formula, case, method, remark, ground-state intrinsic atomic orbital charge q_IAO of Si [e]
SiO2 film on the Si(110) substrate in model 2, Si atom (bonded to 4 Si at 2.35 to 2.44 Å; 1.0 Å into the Si from the interface) in a stack, HSE, one small model of the interface, -0.14
SiO2 on 4H-SiC(11-20), Si atom (bonded to 3 O at 1.63 to 1.64 Å and 1 Si at 2.46 Å; 1.4 Å from the defect's centre; 3.8 Å into the amorphous SiO2 from the interface) at an O vacancy (charge 0; 4.0 Å into the amorphous SiO2 from the interface) in a stack, HSE, one small model of the interface, 1.40
HfO2/SiO2 on Si(001) (model 2), "Si atom (bonded to 1 H at 1.49 Å, 1 O at 1.64 Å and 2 Si at 2.33 Å; 0.5 Å into the Si from the Si/SiO2 interface at the channel's lower face) in a stack", HSE, one small model of the interface, 0.69